| compound | symmetry | experiment | functional | result |
|---|---|---|---|---|
| LiSr₂CuN₂ | Pmmm, no. 47 | - | r2SCAN+rVV10 | ΔH_f -0.60 eV atom⁻¹ |
| Ti₂VFe₄Al | P4/mmm, no. 123 | - | PBEsol | intrinsic (phonon-limited) resistivity along the easy transport direction at 300 K 18.31 μΩ-cm; ratio of the largest to the smallest principal resistivity 1.02; phonon-limited electrical resistivity at 77 K from the Ziman formula 1.58 μΩ-cm; temperature coefficient of the phonon-limited resistivity at 300 K 0.406 % per K; Drude transport lifetime τ_tr at T = 300 K 86.9 fs; PBEsol plasma energy 1.75 eV |
| KBaCu₂P₂ | P3̄m1, no. 164 | - | isotropic Eliashberg theory in PBEsol | superconducting critical temperature T_c from the isotropic Eliashberg equations 0.0 K |
| Ba5Ga | P4/mmm | - | r2SCAN | ΔH_f -0.15 eV atom⁻¹ |
| stannous sulfate (SnSO₄) | P2₁/m, no. 11 | SnSO4 (Pnma): formation enthalpy -887 kJ/mol (298.15 K) | r2SCAN | ΔH_f -1.46 eV atom⁻¹ |
| RbTlTe₃ | C2/c, no. 15 | - | HSE06 | calculated smallest valence-to-conduction band separation at the same k-point 1.41 eV |
| RaAgAu | P-6m2 | - | anisotropic Eliashberg theory in PBEsol | T_c obtained by solving the anisotropic Eliashberg equations 0.0 K |
| La(HF₂)₃ | Pm3̄, no. 200 | - | HSE06 | magnetic moment 0.00 μB per atom |